DFT results

ordered In₀.₇₅Ga₀.₂₅P₀.₅Sb₀.₅ [No. 160]
functional: r²SCAN+D3(BJ)-ATM
E_f: -0.26 eV per atom

TaPt2Pd [Pmmn]
functional: DFT-PBEsol
remark: without LO-TO splitting
ω_max(Γ): 197 cm-1

Mn₂Cr₃GaS₈ [No. 166], Cu_Mn center, 1 in every 4 substituted
functional: r²SCAN+rVV10
ΔE_sub: 1.78 eV

ordered Mn₄OsSi₀.₅Ge₀.₅ [No. 12]
functional: r²SCAN+rVV10
near-Fermi-level density of states (DOS, window half-width ≈ 0.4 eV): 0.672 states/eV per atom
electron spin polarization in an energy window around E_F: -0.53 %
largest local spin magnetic moment μ_spin: 3.428 Bohr magnetons